Calculations on Pa-3 ZnSe2(100) on Fm-3m LiH(100) with r2SCAN+rVV10 yield a work of separation (WoS) of 0.296 J/m2, a shortest interfacial contact distance of 2.69 Å and an interface dipole Δ of 0.0796 eV.
Calculations on Cc Cu2SiS3(010) on Pm-3m ScF3(110) with r2SCAN+rVV10 yield a work of separation (WoS) of 0.835 J/m2, a shortest interfacial contact distance of 1.66 Å and an interface dipole Δ of -0.670 eV.
Calculations on C2/c YNbO4(010) on P42/mnm TiO2(100) with r2SCAN+rVV10 yield a work of separation (WoS) of 0.667 J/m2, a shortest interfacial contact distance of 1.92 Å and an interface dipole Δ of -0.436 eV.
Calculations on F-43m GaP(110) on Cmcm BaZnOS(110) with r2SCAN+rVV10 yield a work of separation (WoS) of 1.07 J/m2, a shortest interfacial contact distance of 1.62 Å and an interface dipole Δ of 1.15 eV.
With r2SCAN+rVV10, we obtain for P21/c BaO2H2(10-1) on Pnma Ca2Ge(001) a work of separation (WoS) of 1.14 J/m2, a shortest interfacial contact distance of 2.23 Å and an interface dipole Δ of -1.30 eV.
With r2SCAN+rVV10, we obtain for a TiRe (100)/PbPo (100) stack (remark: this method failed a lab check: work of separation) a work of separation (WoS) of 2.39 J/m2.
With r2SCAN+rVV10, we obtain for a Ho (0001)/Y2SiO5 (11-1) stack, coincidence cell 2 (remark: this method failed a lab check: work of separation) a work of separation (WoS) of 1.63 J/m2.
With r2SCAN+rVV10, we obtain for R-3m Sb(0001) on Fm-3m MgSe(100) (remark: this method failed a lab check: work of separation) a work of separation (WoS) of 0.375 J/m2.
With r2SCAN+rVV10, we obtain for a Nb (110)/BaSi2O5 (100) stack (remark: this method failed a lab check: work of separation) a work of separation (WoS) of 0.440 J/m2.
With r2SCAN+rVV10, we obtain for Rh (001) deposited on bismite-type Bi2O3 (−101) (remark: this method failed a lab check: a work of adhesion's change between two substrates) an interfacial cleavage energy of 1.49 J/m2, a work of adhesion W_ad (at most 2γ_metal) of 1.49 J/m2 and an equilibrium contact angle of 121 deg.
Calculations on a HfH2 (101)/AlGa3N4 (010) [wurtzite (11-20)] stack with r2SCAN+rVV10 (remark: this method failed a lab check: work of separation) yield a work of separation (WoS) of 1.90 J/m2.
Calculations on Pd (111) deposited on cubic perovskite-type KTaO3 (110) with r2SCAN+rVV10 (remark: this method failed a lab check: a work of adhesion's change between two substrates) yield an interfacial cleavage energy of 0.900 J/m2, a work of adhesion W_ad (at most 2γ_metal) of 0.897 J/m2 and an equilibrium contact angle of 122 deg.
Calculations on Ni(001) on Al2O3(01−12) (corundum structure) with r2SCAN+rVV10 (remark: this method failed a lab check: a work of adhesion's change between two substrates) yield an interfacial cleavage energy of 1.61 J/m2, a work of adhesion W_ad (at most 2γ_metal) of 1.61 J/m2 and an equilibrium contact angle of 117 deg. Measurements on Ni on Al2O3 find a work of adhesion of 0.518 J/m² (polycrystal, solid metal, sintered at 1400 C in Ar).
Calculations on a RbLaSe2 (0001)/WSe2 (0001) stack with r2SCAN+rVV10 yield a work of separation (WoS) of 0.206 J/m2, a shortest interfacial contact distance of 3.45 Å and an interface dipole Δ of -1.71 eV.
With r2SCAN+rVV10, we obtain for a ZnSnAs2 (110)/SrBi2O4 (100) stack a work of separation (WoS) of 0.531 J/m2, a shortest interfacial contact distance of 2.08 Å and an interface dipole Δ of 1.87 eV.
Calculations on a Zr2InN (0001)/WC (11-20) stack with r2SCAN+rVV10 yield a work of separation (WoS) of 4.95 J/m2, a shortest interfacial contact distance of 2.19 Å and a contact potential difference Φ(Zr2InN) − Φ(WC) of -0.210 eV.
With r2SCAN+rVV10, we obtain for R-3m Pt3Te4(0001) on P4/mmm Ba2Nb5O9(001) a work of separation (WoS) of 1.12 J/m2, a shortest interfacial contact distance of 3.36 Å and a contact potential difference Φ(Pt3Te4) − Φ(Ba2Nb5O9) of 2.84 eV.
Calculations on a MgO (100)/CdSnP2 (100) stack with r2SCAN+rVV10 yield a work of separation (WoS) of 0.247 J/m2, a shortest interfacial contact distance of 2.89 Å and an interface dipole Δ of -0.225 eV.
Calculations on a ThNi2 (10-10)/Cu (111) stack, coincidence cell 4 with r2SCAN+rVV10 yield a work of separation (WoS) of 3.45 J/m2, a shortest interfacial contact distance of 2.30 Å and a contact potential difference Φ(ThNi2) − Φ(Cu) of -0.595 eV.
Calculations on Fm-3m Pt(110) on Cmc21 Bi2SiO5(110) with r2SCAN+rVV10 (remark: this method failed a lab check: work of separation) yield a work of separation (WoS) of 1.27 J/m2.
With r2SCAN+rVV10, we obtain for a BiNbO4 (010)/ZnO (11-20) stack a work of separation (WoS) of 1.06 J/m2, a shortest interfacial contact distance of 2.05 Å and an interface dipole Δ of -1.68 eV.
Calculations on In (101) deposited on fluorite-type SrF2 (111) with r2SCAN+rVV10 (remark: this method failed a lab check: a work of adhesion's change between two substrates) yield an interfacial cleavage energy of 0.310 J/m2, a work of adhesion W_ad (at most 2γ_metal) of 0.315 J/m2 and an equilibrium contact angle of 113 deg.
With r2SCAN+rVV10, we obtain for a Bi (01-12)/Ca2PI (10-14) stack (remark: this method failed a lab check: work of separation) a work of separation (WoS) of 0.479 J/m2.
With r2SCAN+rVV10, we obtain for an Y3TaO7 (100)/CaCN2 (01-12) stack a work of separation (WoS) of 0.905 J/m2, a shortest interfacial contact distance of 2.31 Å and an interface dipole Δ of -0.508 eV.
With r2SCAN+rVV10, we obtain for a ZrMo2 (111)/HfW2 (111) stack a work of separation (WoS) of 6.92 J/m2, a shortest interfacial contact distance of 2.70 Å and a contact potential difference Φ(ZrMo2) − Φ(HfW2) of -1.60 eV.
With r2SCAN+rVV10, we obtain for a Pd4Se (110)/TiC (100) stack a work of separation (WoS) of 2.98 J/m2, a shortest interfacial contact distance of 2.00 Å and a contact potential difference Φ(Pd4Se) − Φ(TiC) of 0.207 eV.
With r2SCAN+rVV10, we obtain for a TbNiSb (110)/AgCl (110) stack, coincidence cell 2 a work of separation (WoS) of 1.83 J/m2, a shortest interfacial contact distance of 2.29 Å and an interface dipole Δ of -2.02 eV.
Calculations on an In6S7 (100)/rhombohedral BaTiO3 (11-20) stack with r2SCAN+rVV10 yield a work of separation (WoS) of 1.10 J/m2, a shortest interfacial contact distance of 2.10 Å and an interface dipole Δ of 1.31 eV.
Calculations on a rhombohedral MoS2 (0001)/MgB9N (0001) stack with r2SCAN+rVV10 yield a work of separation (WoS) of 0.756 J/m2, a shortest interfacial contact distance of 1.98 Å and an interface dipole Δ of 0.253 eV.
Calculations on a MoP2 (021)/Y2MoO6 (100) stack with r2SCAN+rVV10 (remark: this method failed a lab check: work of separation) yield a work of separation (WoS) of 1.36 J/m2.
Calculations on an Al4C3 (0001)/BP (110) stack, coincidence cell 3 with r2SCAN+rVV10 yield a work of separation (WoS) of 0.534 J/m2, a shortest interfacial contact distance of 2.68 Å and an interface dipole Δ of -0.976 eV.
Calculations on a ScNiSb (110)/BeSe (110) stack with r2SCAN+rVV10 yield a work of separation (WoS) of 0.783 J/m2, a shortest interfacial contact distance of 2.25 Å and an interface dipole Δ of -0.534 eV.